H-terminated Ge(100)-(2×1) with one H per dimer atom, reaction Ge-H* + WF6 → Ge-F* + WHF5 (ligand's swap with surface hydrogen), periodic surface cell, 1.28 nm² by r2SCAN+rVV10 -> formed Ge-F bond length in the final state (FS) 1.76 Å